Calculated properties

According to HSE06, BaSr₂TiMoO₈ in R3m has a calculated min. direct gap of 4.262 eV.
At the LDA level, Pb₄ZnSe₅ in I4/mmm shows a heat of formation of -0.5 eV/atom.